DFT results

Sc3GeSe2 [Immm, #71], under uniaxial strain of -1.5% in the [100] direction by HSE06 => min. optical phonon freq. at Γ (imag. as negative) 108.2 1/cm
InAlCr4B4 [C2/m, #12] by r²SCAN => atomic volume 10.0 A^3/atom
InZn3AgS5 [P1, #1], at 4 GPa by TM => computed lowest direct band-gap energy E_dir 1.550 eV
Al4CaAs4Se [R3m, #160] by PET-OMat-S (machine-learned potential) => atomic volume 25.5 A^3/atom
Ag2BaSi2 [I4/mmm, #139], biaxial ε_∥ = -2%, (110) plane by r²SCAN => atomic volume 21.3 A^3/atom
MnPd2Pb [Fm-3m], -1.2% biaxial strain in the (001) plane by r²SCAN => atomic volume 17.3 A^3/atom
YIn2Sc3N6 [P2/m, #10] by PBEsol => average electron effective mass 0.29 m₀
BiCa4Te2Br [I4/mmm, #139] by SOGGA11 => atomic volume 33.9 A^3/atom